B3GeNa [Amm2, #38] / r²SCAN / calculated density: 3.41 g cm⁻³ / cohesion energy: 4.84 eV/atom
zircon-type LuO4P [I4_1/amd, #141] / r²SCAN+D3 / calculated density: 6.57 g cm⁻³ / decomposition energy (negative if stable): -192 meV per atom; vs observed: density 6.53 g/cm³
GeMnPd [Pnma, #62] / r²SCAN / calculated density: 8.38 g cm⁻³ / decomposition energy (negative if stable): 21 meV per atom / cohesion energy: 4.12 eV/atom / Fermi-level density of states: 0.46 per eV per atom
O4TaTi [C2/m, #12] / r²SCAN+U / calculated density: 7.05 g cm⁻³ / decomposition energy (negative if stable): 38 meV per atom
Hg2HfF6 [R-3], no spin / r²SCAN / calculated density: 7.56 g cm⁻³ / cohesion energy: 4.15 eV/atom
Fe5Ga3O12 [P1, #1] / GGA-PBE / calculated density: 5.52 g cm⁻³ / decomposition energy (negative if stable): 77 meV per atom / cohesion energy: 4.90 eV/atom
RbMnBe3As3 [P4mm] / r²SCAN+rVV10 / calculated density: 4.33 g cm⁻³ / cohesion energy: 3.52 eV/atom
KMnO2 [Cm] / r²SCAN+U+rVV10 / calculated density: 4.07 g cm⁻³ / decomposition energy (negative if stable): 34 meV per atom
Cr3O4Sr [Pm-3n, #223] / r²SCAN+U / calculated density: 5.28 g cm⁻³
BiLiSe2 [R-3m, #166] / r²SCAN+rVV10 / calculated density: 6.51 g cm⁻³ / decomposition energy (negative if stable): -21 meV per atom / cohesion energy: 3.22 eV/atom
CeIrPt2Si2 [Cmmm] / GGA-PBE / calculated density: 12.46 g cm⁻³ / decomposition energy (negative if stable): 159 meV per atom / cohesion energy: 6.16 eV/atom / Fermi-level density of states: 1.97 per eV per atom
AuBa2Bi [Cmcm, #63] / r²SCAN / calculated density: 6.74 g cm⁻³ / cohesion energy: 3.36 eV/atom / Fermi-level density of states: 0.151 per eV per atom